Formula, Case, Theory, Remark, Result
cyclo[C(CH2CH3)CH(O)CHCHCHCH](ads) + O(ads) → cyclo[C(CH2CH2)CH(O)CHCHCHCH](ads) + OH(ads) on Ru(10-11), -, rev-vdW-DF2, not checked against measurements, "surface reaction energy ΔE, each adsorbate in its own cell 0.23 eV"
methylated amorphous SiO2 with 2.8 Si-CH3/nm² and 1.4 OH/nm² (model of SiOCH), "reaction O-H* + AlCl3 → O-AlCl2* + HCl, supercell area of 1.45 nm²", ωB97M-V//r2SCAN+rVV10 with a CCSD(T) cluster correction, not checked against measurements; one patch of a glass that a learned potential made; the slab may have a lower form, "reaction energy with the products still adsorbed, referenced to the separated reactants -0.77 eV; ΔE, separated reactants → separated products -0.35 eV; E_des of the gaseous product 0.42 eV"
amorphous HfO2 with 6.7×10¹⁴ OH/cm², "reaction O-H* + HfI4 → O-HfI3* + HI at a full inhibitor layer of butanethiol (bound by BuSH + OH* → C4H9S* + H2O; 3.3 per nm²), less one molecule per cell,, supercell area of 1.19 nm²", rev-vdW-DF2//r2SCAN+rVV10, not checked against measurements; one patch of a glass that a learned potential made, "reaction energy with the products still adsorbed, referenced to the separated reactants -0.81 eV"
the reaction Al(C2H5)Cl2* → AlCl2* + C2H5* on Al/Co-terminated CoAl(110), -, RPBE//rev-vdW-DF2, this method puts whole depositions too far uphill, "surface reaction energy ΔE, each adsorbate in its own cell -0.12 eV"
the reaction CH3C(C)OH* → CH2C(C)OH* + H* on Ir(211), -, rev-vdW-DF2, not checked against measurements, "surface reaction energy ΔE, each adsorbate in its own cell -0.41 eV"
Si(110) at 1 ML H coverage (one H on every top-layer Si), "reaction Si-H* + SiCl4 → Si-Cl* + SiHCl3, supercell area of 1.25 nm²", rev-vdW-DF2//r2SCAN+rVV10, not checked against measurements, "reaction energy with the products still adsorbed, referenced to the separated reactants -0.39 eV; ΔE, separated reactants → separated products -0.10 eV; E_des of the gaseous product 0.29 eV"
SiH2OH(ads) → SiHOH(ads) + H(ads) on Si-terminated Mo3Si(110), -, optB88-vdW//rev-vdW-DF2, not checked against measurements, "surface reaction energy ΔE, each adsorbate in its own cell 0.11 eV"
Mo(110) with a (2×1) overlayer of 0.5 ML O in threefold hollow sites, "reaction SiMe3(NMe2) → SiMe3* + NMe2* (SiMe3(NMe2) = (dimethylamino)trimethylsilane), supercell area of 1.12 nm²", rev-vdW-DF2//r2SCAN+rVV10, not checked against measurements, "reaction energy with the products still adsorbed, referenced to the separated reactants -1.45 eV"
reaction Ti(CH3)Cl3* + SiH3* → Ti(CH3)Cl2* + SiH3Cl* on Si-terminated C49-TiSi2(021) (axes a < c < b), -, rev-vdW-DF2, this method puts whole depositions too far uphill; the surface itself rearranges, "surface reaction energy ΔE, each adsorbate in its own cell -0.18 eV"
SiI3OC(CH3)(CHC(CH3)(O))(ads) → acac(ads) + SiI3(ads) on NiSi(111) (Ni/Si-terminated), acac: acetylacetonate, optB88-vdW//rev-vdW-DF2, "not checked against measurements; a lower, chelated state may have been missed", "surface reaction energy ΔE, each adsorbate in its own cell -1.09 eV"
"TiN(111), with a full layer of O in the places of the next N, and H on one O in three", "reaction O-H* + RuCpEt(CO)2 → O-RuEt(CO)2* + CpH (RuCpEt(CO)2 = dicarbonyl(cyclopentadienyl)(ethyl)ruthenium), 0.93 nm² cell", RPBE//r2SCAN+rVV10, not checked against measurements, "ΔE, separated reactants → separated products 0.69 eV"
AlH3(N(CH3)3)* → AlH3* + N(CH3)3* on the W(110) surface, -, RPBE//rev-vdW-DF2, this method puts whole depositions too far uphill, "surface reaction energy ΔE, each adsorbate in its own cell 0.79 eV"
a-Si3N4 with an areal density of 4.3 per nm² for NH2 and 4.3 per nm² for NH, "reaction Ru(tmm)(CO)3 → Ru(tmm)(CO)2* + CO (Ru(tmm)(CO)3 = tricarbonyl(trimethylenemethane)ruthenium) at a full inhibitor layer of HCOOH (bound by HCOOH + NH2* → CHO2* + NH3; 4.3 per nm²), supercell area of 1.16 nm²", rev-vdW-DF2//r2SCAN+rVV10, not checked against measurements; its edge-sharing tetrahedra may be unusually reactive; one patch of a glass that a learned potential made; the slab has a lower form, "reaction energy with the products still adsorbed, referenced to the separated reactants 0.69 eV; ΔE, separated reactants → separated products 0.99 eV"
the reaction CH3CH2CH2CH2* → CH3CH2CH2CH* + H* on Al-terminated RuAl(100), -, rev-vdW-DF2, not checked against measurements, "surface reaction energy ΔE, each adsorbate in its own cell 0.82 eV"
fluorine transfer from adsorbed Al(N(CH3)2)F to the Al/Ni-terminated NiAl(110) surface leaving adsorbed Al(N(CH3)2), -, RPBE//rev-vdW-DF2, this method puts whole depositions too far uphill, "surface reaction energy ΔE, each adsorbate in its own cell 0.81 eV"
amorphous SiOCN with 11% H (modelled as Si40O40N18C10H14), "reaction Si-C + H2O → Si-OH + H-C of one molecule with one Si-C bond, at one 1.88 Å bond picked as typical, with the attacked Si bonded to 2 O, 1 N and 1 C, and the leaving C to 2 H and 2 Si at angles of 106°, 106° and 129° to the bond", rev-vdW-DF2 on r2SCAN+rVV10 geometries, the same calculation in r2SCAN+rVV10 missed its lab check on reaction energies; the glass is a bond-switching model, "reaction energy ΔE referenced to the isolated molecule and the bare glass, negative if favorable 0.33 eV"